Simulation summary

r2SCAN+U predicts that KPdCrF6 [Pmmm, No. 47] has a D_calc of 3.81 g/cc and a decomposition energy (negative if stable) of 51 meV/atom.

DFT-PBE predicts that Sr2HfZrO6 [I4/m, No. 87] has an E_form of -3.3 eV atom⁻¹.

r2SCAN+rVV10 gives Li3Cu2Ga5Se10 [C222, No. 21] a calculated band-gap energy of 1.4 eV.

r2SCAN+U gives CoThF6 [R-3] (remark: the magnetic order is undecided) a maximum local moment m_max of 2.65 μB, a saturation magnetic polarisation J_s of 0.27 T and a lowest energy among non-FM spin configurations, referenced to FM of 0.0 meV per magnetic atom.

DFT-r2SCAN gives BeB3O5F [P21] a D_calc of 2.93 g/cc and a cohesive energy of 6.47 eV atom⁻¹.

DFT-HSE06 gives Tl2CrCl4 [I4/mmm, No. 139] a calculated minimum direct band gap of 1.87 eV.

PBE with spin-orbit coupling in second variation predicts that FeRhO3 [R-3, No. 148] has a MCA constant K from DFT-PBE of 0.94 MJ/m³, a magnetocrystalline anisotropy energy per magnetic atom (PBE) of 0.301 meV and a μ_orb(PBE) of the highest-moment atom of 0.051 μB.

r2SCAN+U+rVV10 predicts that CsMnF4 [P4/mbm] has a D_calc of 4.39 g/cc and a decomposition energy (negative if stable) of 8 meV/atom.

DFT-HSE06 gives CuNbI6 [P2/m, No. 10] a calculated minimum direct band gap of 0.54 eV.

r2SCAN+rVV10 predicts that TlCuHfTe3 [P21/m, No. 11] has a magnetic moment of 0.0 μB per atom.

r2SCANh predicts that AgScS2 [R-3m, No. 166] has a volume of 19 Å³ per atom.

DFT-PBE predicts that La5Sn3 [P63/mcm, No. 193] has a D_calc of 6.32 g/cc, a decomposition energy (negative if stable) of 9 meV/atom, a cohesive energy of 4.53 eV atom⁻¹ and a N(E_F) of 1.21 per eV per atom.